conversion of surface-bound Rh(N,N′-dimethylacetamidinato)(CO)₂ into Rh(CH₃NC(CH₃)NCH₂)(CO)₂* and an adsorbed H atom on a (111) rhodium surface with a coadsorbed CH₃ layer of 6.4 per nm², 1.57 nm² cell, Me-amd: N,N'-dimethylacetamidinate by harmonic transition-state theory on r2SCAN+rVV10//rev-vdW-DF2 (remark: the same calculation in rev-vdW-DF2 missed its lab check on clean surfaces' barriers; the slab's lower magnetic state isn't used; may be too fast, as any rise to the separated fragments isn't counted) -> log10 of the forward rate constant in s⁻¹ (200 °C) 4.3, log10 of the forward rate constant in s⁻¹ (300 °C) 5.8, log10 of the forward rate constant in s⁻¹ (400 °C) 6.9
the reaction Ir(EtCp)(chd)* → Ir(chd)* + (EtCp)* on Ir(111) precovered with 5.0 O per nm², 1.61 nm² cell, chd: 1,3-cyclohexadiene by harmonic transition-state theory on optB88-vdW//rev-vdW-DF2 (remark: the same calculation in rev-vdW-DF2 missed its lab check on clean surfaces' barriers; an adsorbed state may be short-lived; DFT didn't follow the whole path; may be too fast, as any rise to the separated fragments isn't counted) -> log10 of the forward rate constant in s⁻¹ (200 °C) 2.7, log10 of the forward rate constant in s⁻¹ (300 °C) 4.3, log10 of the forward rate constant in s⁻¹ (400 °C) 5.4